Simulation summary

According to DD-r2SCANH with spin-orbit coupling, Cs2LiScI6 (P-3m1) has a calculated band-gap energy of 4.16 eV.
According to DFT (r2SCAN), τ-MnAl (P4/mmm) has a ΔHf of -0.32 eV/atom. Measurements on MnAl (phase not stated) find a formation enthalpy of -43.4 kJ/mol.